We ran vdW-DF2 on NMe3 adsorbed on bare cubic TaN(100), distorted (coverage 0.65 per nm², intact) (remark: the same calculation in r2SCAN+rVV10 missed its lab check; the thin slab distorts; the surface is metastable, as it has a lower form) and found that its adsorption energy (negative if bound) is -1.00 eV.
When the gas-phase dissociative electron attachment e⁻ + MeN=CH2 → CH3NCH + H⁻ (parent molecule: N-methylmethanimine) is calculated with PBE0-D3(BJ)//ωB97X-D3(BJ) (remark: not checked against measurements), the 0 K thermochemical threshold energy is 3.39 eV.
We ran detailed balance with unit sticking on RPBE//rev-vdW-DF2 on SiH2F2 adsorbed on Mo/Si-terminated tetragonal MoSi2(110) (remark: the same calculation in rev-vdW-DF2 missed its lab check on binding energies) and found that its common logarithm of the desorption rate coefficient k_des in s⁻¹ at 200 °C is 10.6, its common logarithm of the desorption rate coefficient k_des in s⁻¹ at 300 °C is 11.6 and its common logarithm of the desorption rate coefficient k_des in s⁻¹ at 400 °C is 12.3.
When interstitial O at the coincidence interface of C54 TiSi2(001) with Ta-terminated WC-type TaN(0001) (one solute atom per 1.38 nm², matched at 7:19 surface cells, rotated by 4.2°, TaN strained by -1.2% and -1.8%, with a the shortest axis and c the longest) is calculated with r²SCAN (remark: not checked against measurements; an idealized interface, with no sites tried inside the TaN; the host has moments that may be an artifact; the conductor would break within itself first), the bulk-to-free-surface segregation energy of an interstitial solute, bulk TiSi2 to TiSi2 fracture surface (negative ⇒ segregation favoured) is -2.84 eV.
We ran PBE0-D3(BJ)/SMD//B3LYP-D4 with 12 explicit outer waters on the equilibrium [TiF3(H2O)3](aq) + F⁻(aq) ⇌ [TiF4(H2O)2]⁻(aq) + H2O (remark: the same calculation in ωB97M-V/SMD missed its lab check; the method's mean absolute error on like measurements is 2.2 log units) and found that its log K for binding at 25 °C is 1.9.
When the reaction MoBr* → Mo* + Br* on Si-terminated Mo5Si3(110) is calculated with RPBE//rev-vdW-DF2 (remark: this method puts whole depositions too far uphill), the ΔE_rxn (species adsorbed separately) is 0.45 eV.
We ran HSE06 on r²SCAN geometries on an O atom (bonded to 1 In and 3 Zn; 2.89 Å from the defect) at interstitial H (charge -1; as a hydroxyl; nearest metals Zn at 2.3 Å, Zn at 2.3 Å, Zn at 2.6 Å, Zn at 2.7 Å and Zn at 2.9 Å) in a-InZnO (In:Zn = 1:5) (remark: such values missed their lab check; a learned potential made the glass; it may ionize in a larger cell; metals trap two of the electrons, and in HSE06 such forms are almost never as stable as charge +1; the sign means little, as η is near 1) and found that its ¹⁷O quadrupolar coupling constant C_Q is -1.29 MHz.
When a 4-atom W cluster on bare Si(100), with buckled dimers (p(2×2)) (unreacted with the surface) is calculated with GGA-PBEsol (remark: the same calculation in r2SCAN+rVV10 missed its lab check; an atom lies within the surface; a much lower form may have been missed; rests on an intact structure that is metastable against reacting with the surface; the flat form isn't level), the energy of the heaped or upright form less the flat-lying form is 1.17 eV.
When a Si dangling bond (backed by two C and one N) near the interface of nitrided SiO2 on 4H-SiC(11-20) (0.6 Å into the 4H-SiC from interface 1, total charge 0, reaction: Si-H → bare Si + H on a nearby anion) is calculated with r²SCAN (remark: one path at one site in one model; the same calculation in HSE06 missed its lab check), the activation barrier in the forward direction is 2.85 eV.
When gaseous SiHFBrI (name: bromofluoroiodosilane) is calculated with ωB97X-D3(BJ), the interatomic distance d(Si-H) is 1.467 Å, the interatomic distance d(Si-F) is 1.590 Å, the interatomic distance d(Si-Br) is 2.186 Å, the interatomic distance d(Si-I) is 2.392 Å, the ∠Br–Si–F is 108 deg and the ∠Br–Si–H is 110 deg.
We ran RPBE ΔSCF on r²SCAN+rVV10 geometries on a surface Mo atom (bonded to 10 Mo, and to Si of the adsorbate; 0.1 Å above the adsorbate-free surface's top heavy atom) beside the adsorbed product of the step SiH2* → SiH* + H* (earlier: SiH4 dissociates at its bond to H, then the fragment gives H to the face) on clean Mo(110) surface (coverage = 0.89/nm2) (remark: its lab check passed, but had no case like this; the product may have lower forms) and found that its molybdenum 3d5/2 electron binding energy below the Fermi level after calibration against a single experimental peak is 227.76 eV and its ΔBE(Mo 3d5/2) vs. the substrate peak is -0.14 eV.
We ran r²SCAN with a full core hole on an O atom (neighbours Ga at 2.07 Å (which has 5 O), In at 2.09 Å (5 O), In at 2.13 Å (6 O), Zn at 2.27 Å (5 O)) in amorphous form of InGaZnO4 (no defects, quench no. 7, restructured to lower energy, spectral broadening 1 eV, energy calibration based on the experimental peak position of ZnO) (remark: not checked against measurements; a learned potential made the glass) and found that its O K-edge XAS peak cross-section (1st of 2 peaks) is 0.76 Mb and its σ_abs at O K-edge peak 2 of 2 is 0.86 Mb.